In2PAs [P-4m2], +4.5% uniaxial strain along [001], other dimensions held
functional: HSE06
calculated lowest direct band-gap energy E_dir: 0.571 eV

TiSiO4 [Cmmm, #65]
functional: PW91
calculated lowest direct band-gap energy E_dir: 1.117 eV